Calculated properties

Q: What does DFT-PBEsol give for ScCu2InO4 (P-3m1) (-1.5% biaxial strain in the (0001) plane) (remark: doubtful)?
A: The mean in-plane stress, positive in tension is -3.374 GPa.

Q: What does DFT (LDA) give for Ba2NbZrO6 (P4/mmm)?
A: The density of states within about 0.2 eV of the Fermi level is 0.228 states/eV per atom.